crystal  symmetry  functional  result
RhYB4  Pbam, orthorhombic  r2SCAN  C44 118 GPa; C55 130 GPa; C66 208 GPa
Ir7Tm4Ge6  Im-3m, cubic  r2SCAN  C11 317 GPa; C12 113 GPa; C44 116 GPa
Na3GdC3O9  Ama2, orthorhombic  r2SCAN  C11 149 GPa; C12 38.5 GPa; C13 48.9 GPa; C22 139 GPa; C23 47.4 GPa; C33 80.3 GPa
CdCu2SiTe2S2  C2, monoclinic  r2SCAN  C11 98.3 GPa; C12 53.0 GPa; C13 41.5 GPa; C22 89.5 GPa; C23 55.4 GPa; C33 97.9 GPa
CaNi2O4  P-1  r2SCAN+U  C44 62.8 GPa; C55 63.5 GPa; C66 81.0 GPa; C14 -15.1 GPa; C15 -22.4 GPa; C16 26.6 GPa
NiNb2S4  Pnnm, orthorhombic  r2SCAN  C44 60.0 GPa; C55 80.9 GPa; C66 64.1 GPa
RuTm2B6  Pbam, orthorhombic  r2SCAN  C44 196 GPa; C55 200 GPa; C66 226 GPa
Y3BC3  Cmcm, orthorhombic  r2SCAN  C44 45.1 GPa; C55 20.4 GPa; C66 92.5 GPa